We ran DFT (r2SCAN) on cobaltite (CoAsS) (temperature: 300) and found that its 4ph scattering rate Γ_4ph normalised by the total rate for heat-carrying modes at 300 K (BTE with r2SCAN force constants) is 3 % and its thermal-conductivity-weighted median phonon mean free path at 300 K from r2SCAN BTE calculations is 79.4 nm.